First-principles data

* tetragonal intermetallic Zr₃Co₂Au (P4/mmm): N12 average DOS within approximately ±0.4 eV of the Fermi level 1.118 states/eV per atom, spin polarization near the Fermi level -0.44 %, highest spin moment of any atom 0.059 μB
* monoclinic Ag₄SiSe₄(010) slab (Cm), d_slab = 17.6 Å: MS-PBEl electron affinity 5.11 eV
* Pb4SnS4Se (C2/m), neutral H interstitial, 30-atom cell, from the pure elements: PET-MAD-S 1.6 (machine-learned potential) E_form 1.22 eV
* orthorhombic hafnium titanium nickel silicide (Hf₂TiNi₄Si₄) (Immm), neutral Si on the Ni site, 33-atom cell, μ_i = μ_i(pure element): DFT-HSE06 (remark: doubtful: it includes the strain energy of another functional's geometry) E_form 1.70 eV
* orthorhombic intermetallic LaZn₄(110) slab (Cmcm), d_slab = 15.9 Å: DFT-r2SCAN mean nearest-neighbour (NN) spacing 2.643 angstrom, distance between the top and bottom atomic planes of the slab 13.98 angstrom, shortest nearest-neighbor distance 2.458 angstrom
* tetragonal intermetallic Co₂AgCu(100) slab (I4/mmm), d_slab = 3.6 Å: DFT-r2SCAN (remark: doubtful) spin polarization near the Fermi level -35.48 %
* monoclinic intermetallic PtPd₂Ag₆(100) slab (C2/m), d_slab = 8.4 Å: DFT-HSE06 average DOS within approximately ±0.2 eV of the Fermi level 0.233 states/eV per atom
* tetragonal CeSF (cerium fluorosulfide) (P4/nmm), neutral F vacancy, 24-atom cell, μ_i = μ_i(pure element): DFT-PBEsol E_form 5.43 eV
* MnAl6Si2 (P-62m), (10-10) surface, 5.9 Å film: optB86b-vdW magnetic moment per atom 0.14 Bohr magnetons per atom
* monoclinic rubidium sodium bromide (Rb₂Na₃Br₅) (C2/m): DFT-r2SCAN calculated largest E_g near the Fermi energy 4.641 eV, calculated occupied-unoccupied gap 4.641 eV
* trigonal intermetallic BaCaZn₂Ga₂ (P3̄m1), Tl dopant on a Ga site, substituted fraction x = 1/8: BEEF-vdW (remark: doubtful: it includes the strain energy of another functional's geometry) energy of substitution 0.47 eV
* orthorhombic lutetium titanium oxide (Lu₂TiO₅) (Cmcm), (001) slab, d_slab = 10.3 Å: HSE03 calculated E_g (direct) 4.300 eV